[HSE06] Si on Ga's site with added H near the interface of Si3N4 on the polar faces of GaN, at a depth of 5.9 Å in GaN, measured from interface 1 between its Ga face (0001) and Si3N4 (remark: one site in one model; shallow levels aren't counted; the passivant doesn't stay bonded at the defect): stable charge with the Fermi level at the VBM of GaN = 2 e, stable charge with the Fermi level at the CBM of GaN = 0.00 e
[HSE06] interfacial N-vacancy–F complex in the coherently strained Al0.25Ga0.75N/GaN(0001) heterostructure, 1.0 Å into the Al0.25Ga0.75N from interface 1, the Ga face, (0001), of GaN against Al0.25Ga0.75N (remark: one site in one model; shallow levels aren't counted): stable charge with the Fermi level at the VBM of GaN = 2 e, stable charge with the Fermi level at the CBM of GaN = 0.00 e